DFT results

Nb6Cr7 (space group R-3m), (10-11) surface, 12.5 Å film by HISS (remark: doubtful: it includes the strain energy of another functional's geometry) -> surface energy σ 3.05 J m⁻²
AuMoTi2 (space group Fm-3m), (1 1 0) slab, 11.1 Å thin film by PET-OMAD-S (machine-learned potential) -> surface energy σ 2.05 J m⁻²
CsCl-type CsH (space group Pm-3m), (110) surface, 10.5 Å film by LDA (remark: doubtful: it includes the strain energy of another functional's geometry) -> surface energy σ 0.25 J m⁻²
RaAs2O6 (space group P-31m), (10-11) slab, 10.4 Å thin film by HSE06 -> surface energy σ 0.50 J m⁻²
SnCu2Sc2 (space group P4/mbm), (1 0 0) slab, 7.1 Å thin film by r²SCAN+SOC -> surface energy σ 1.48 J m⁻²
GaNi4Ta (space group C2/m), (1 0 0) slab, 4.2 Å thin film by r²SCAN+rVV10 -> surface energy σ 2.26 J m⁻²
W8V (space group I4/mmm), (1 1 0) slab, 13.3 Å thin film by HSE06 (remark: doubtful: it includes the strain energy of another functional's geometry) -> surface energy σ 3.72 J m⁻²
NbZrHf2N4 (space group I-4m2), (1 0 0) slab, 4.5 Å thin film by r2SCAN -> surface energy σ 1.49 J m⁻²
AlInPd2 (space group P4/mmm), (1 1 0) slab, 13.0 Å thin film by HSE06 (remark: doubtful: it includes the strain energy of another functional's geometry) -> surface energy σ 1.12 J m⁻²
MgCd2Hg2Te5 (space group R3m), (11-20) surface, 9.2 Å film by MS1 (remark: doubtful: it includes the strain energy of another functional's geometry) -> surface energy σ 0.21 J m⁻²
IrHfGe (space group Pnma), (1 0 0) slab, 6.5 Å thin film by PET-OMAD-S (machine-learned potential) -> surface energy σ 1.95 J m⁻²
Rb5H3Cl2 (space group C2/m), (100) surface, 18.7 Å film by optB88-vdW (remark: doubtful: it includes the strain energy of another functional's geometry) -> surface energy σ 0.38 J m⁻²